First-principles data

* α-quartz SiO2(0001) with 9.7 geminal silanols per nm², etch step (*O)SiF3 + PF5(g) → *OPF4 + SiF4(g) (PF5 breaking the last Si-O back bond; once the site has reacted with 1 HF), 1.44 nm² cell: HSE06-D3(BJ)//r2SCAN+rVV10 (remark: r2SCAN+rVV10 missed its lab check on barriers; includes a rearrangement after desorption; the saddle covers only part of the step) maximum energy increase from any state to any later state along the reaction path, counting desorption 3.18 eV
* hydrogen-covered silicon (110) surface, reaction Cl(g) + H* → HCl(g) (abstraction by a radical) at a surface Si atom, surface supercell of 1.25 nm²: rev-vdW-DF2//r2SCAN+rVV10 (remark: r2SCAN+rVV10 missed its lab check on barriers; no saddle was found) energetic span δE, max(E_j − E_i) with state j after state i, desorption included 0.24 eV
* amorphous InGaZnO₄ with a surface OH concentration of 6.9 × 10¹⁴ cm⁻², etch step *Zn + *OH + HI(g) → *Zn-I + H2O(g) (HI turning OH into H2O, with its I going to Zn), cell area 1.16 nm²: ωB97M-V//r2SCAN+rVV10 (remark: not checked against measurements; no saddle was found; one patch of a glass that a learned potential made; the barrier from the intact adsorbed state is unknown; the surface is metastable, as it has a lower form) highest overall barrier between any state and a later state, with the desorption step counted 0.24 eV
* near-surface H out-diffusion in Cu(100), initial state: most stable subsurface site down to 2.15 Å, final state: most stable surface site, 1.7 H atoms nm⁻²: BEEF-vdW on rescaled rev-vdW-DF2 geometries energy barrier for the entire pathway, neglecting zero-point vibrational energy 0.28 eV
* hydroxylated α-Al2O3(0001), with 5.1 terminal OH and 5.1 bridging OH per nm², reaction O-H* + Hf(NEtMe)4 → O-Hf(NEtMe)3* + HNEtMe (first ligand exchange), surface supercell of 1.37 nm²: HSE06-D3(BJ)//r2SCAN+rVV10 (remark: r2SCAN+rVV10 missed its lab check on barriers; no saddle was found; the barrier from the intact adsorbed state is unknown) energetic span δE, max(E_j − E_i) with state j after state i, desorption included 0.42 eV
* Mo(110), with half a layer of O in threefold hollows (2×1), etch step *Mo + *OH + HF(g) → *Mo-F + H2O(g) (HF turning OH into H2O; once the site has reacted with 1 HF), cell area 1.12 nm²: r2SCAN+rVV10 (remark: not checked against measurements; a better way to the gas may need less; a lower path may exist) highest overall barrier between any state and a later state, with the desorption step counted 1.06 eV
* Si(001)-(2×1):Cl, reaction PH3(g) + Cl* → PH2* + HCl(g) (exchange with a surface group; the two bonds swap partners) at a surface Si atom, surface supercell of 2.36 nm²: rev-vdW-DF2//r2SCAN+rVV10 (remark: not checked against measurements; includes a rearrangement after desorption) energetic span δE, max(E_j − E_i) with state j after state i, desorption included 0.92 eV
* Si(001)-(2×1):Cl, reaction SiH4(g) + Cl* → H* + SiH3Cl(g) (exchange with a surface group; the two bonds swap partners) at a surface Ge atom next to Ge, surface supercell of 2.36 nm²: RPBE//r2SCAN+rVV10 (remark: not checked against measurements; a higher saddle may lie on the way; includes a rearrangement after desorption; other bonds change too; the saddle covers only a later part of the step) energetic span δE, max(E_j − E_i) with state j after state i, desorption included 2.07 eV